Calculated properties

PET-OMAD-S (machine-learned potential) gives ordered InP0.875As0.125 in Fmm2 (+2% biaxial strain in the (001) plane) an average volume per atom of 26 Å3/atom.